compound & method & remark & log10 of the thermal desorption rate constant k_des in s⁻¹ at 200 °C & log10 of the thermal desorption rate constant k_des in s⁻¹ at 300 °C & log10 of the thermal desorption rate constant k_des in s⁻¹ at 400 °C \\
\hline
adsorbed CH3CHCHC(CH3)O on Al/Sc-terminated Al3Sc(111) & detailed balance with unit sticking on rev-vdW-DF2 & this method missed its lab check on binding energies & -4.6 & -0.6 & 2.3 \\
Al(CH3)2F adsorbed on Mo(111) & detailed balance with unit sticking on RPBE//rev-vdW-DF2 & the same calculation in rev-vdW-DF2 missed its lab check on binding energies & -1.8 & 1.7 & 4.2 \\
adsorbed SiFI3 on Si/Ti-terminated Ti5Si3(0001) & detailed balance with unit sticking on r2SCAN+rVV10//rev-vdW-DF2 & the same calculation in rev-vdW-DF2 missed its lab check on binding energies; run without spin, with rev-vdW-DF2's change with spin added; some starts fell apart, so it may be short-lived & -2.1 & 1.0 & 3.1 \\
adsorbed H2O on W(110) & detailed balance with unit sticking on r2SCAN+rVV10//rev-vdW-DF2 & the same calculation in rev-vdW-DF2 missed its lab check on binding energies & 6.7 & 8.1 & 9.1 \\
RuCl2(CO)3 on the Al-terminated (100) surface of RuAl & detailed balance with unit sticking on RPBE//rev-vdW-DF2 & the same calculation in rev-vdW-DF2 missed its lab check on binding energies; some starts fell apart, so it may be short-lived & -15.8 & -10.0 & -5.9 \\
adsorbed CH3OH on Al/Co-terminated CoAl(110) & detailed balance with unit sticking on r2SCAN+rVV10//rev-vdW-DF2 & the same calculation in rev-vdW-DF2 missed its lab check on binding energies; the slab's lower magnetic state isn't used & 9.5 & 10.5 & 11.2 \\
CH3CCH on Si-terminated RhSi(011) (MnP prototype, axes b < a < c) & detailed balance with unit sticking on optB88-vdW//rev-vdW-DF2 & the same calculation in rev-vdW-DF2 missed its lab check on binding energies & -3.3 & 0.4 & 2.9 \\
adsorbed CH3Br on the silicon-terminated (210) surface of TiSi (indexed with b < c < a) & detailed balance with unit sticking on RPBE//rev-vdW-DF2 & the same calculation in rev-vdW-DF2 missed its lab check on binding energies & 13.5 & 13.7 & 13.8 \\
ZrI3 adsorbed on Si-terminated ZrSi2(021) (axes c < a < b) & detailed balance with unit sticking on r2SCAN+rVV10//rev-vdW-DF2 & the same calculation in rev-vdW-DF2 missed its lab check on binding energies & -23.0 & -15.9 & -10.9 \\
CH3CH(CH3)CH3 adsorbed on Al-terminated Al3Ta(110) & detailed balance with unit sticking on rev-vdW-DF2 & this method missed its lab check on binding energies & 11.9 & 12.4 & 12.7 \\
O2 adsorbed on Ir(211) & detailed balance with unit sticking on RPBE//rev-vdW-DF2 & the same calculation in rev-vdW-DF2 missed its lab check on binding energies & -4.0 & -0.4 & 2.0 \\
adsorbed N2H4 on Cu(111) & detailed balance with unit sticking on optB88-vdW//rev-vdW-DF2 & the same calculation in rev-vdW-DF2 missed its lab check on binding energies & 7.7 & 9.0 & 9.9 \\